Calculated properties

O vacancy near the interface of HfO₂/SiO₂ on Si(110), 1.9 Å past interface 1, in the a-SiO₂ film covering the top (110) face of Si, site's bonded neighbours: 2 Si | HISS (remark: one site in one model; shallow levels aren't counted; the defect moves or rebonds away from this site) | stable charge state at the Si VBM: 2 e | stable charge state at the Si CBM: 0.00 e
a regular Si-Si bond with added F near the interface of Si4O5N2 on Si(001), 0.1 Å into the amorphous Si4O5N2 from interface 2 | r²SCAN (remark: one site in one model; shallow levels aren't counted; the defect moves or rebonds away from this site; includes a wider rearrangement of the stack; its depth differs with its charge) | stable charge state at the Si VBM: 1 e | stable charge state at the Si CBM: -1 e